Computed values

Formula  Space group  System  Theory  Remark  E_surf [J/m²]
Pd4Au3Sn2  C2/m  (001) surface, 8.4 Å film  PET-OMAD-S (machine-learned potential)  -  1.28
orthorhombic calcium arsenide CaAs2(001) surface  Pnma, #62  5.2 Å film  DFT-LDA  doubtful: it includes the strain energy of another functional's geometry  0.83